Calculations on the Be–vacancy pair (Be_{C}–V_{C}) in C [Fd-3m] (charge +1, spin 1/2, about Cs symmetry, nucleus: C with 4 C at 1.53 to 1.56 Å, 5.97 Å from the atom with the most spin, mean of 2 alike) with r2SCAN on HSE06 geometries (remark: may not be the lowest state of this charge) yield an integrated spin magnetization in the atom's Voronoi volume of 0.019 electrons.
Calculations on one nitrogen atom introduced into the amorphous Ta50N32O18 structure (in one cell, at the highest saddle of the easiest endless path, with nearby atoms Ta 1.98, Ta 2.03, Ta 2.08, Ta 2.13 Å away, without zero-point energy) with RPBE on rescaled r2SCAN geometries (remark: not checked against measurements; an unconverged hop may be higher; exchange with the host's own atoms wasn't searched, and may be easier; for H in metallic glasses such barriers are mostly above the measured ones; a learned potential made the glass) yield an activation energy for permeation per atom relative to N2 gas of 0.53 eV.